Simulation summary

- AlScN2 [P-4m2], (110) in-plane biaxial strain of -1%: HSE06+BSE electron–hole binding energy of the lowest direct excitonic state 0.443 eV, refractive index n at 589 nm with electron-hole interaction 2.442
- MnCdTe2 [Pmm2]: HISS (remark: not the ground state) electron effective mass m* 0.12 m_0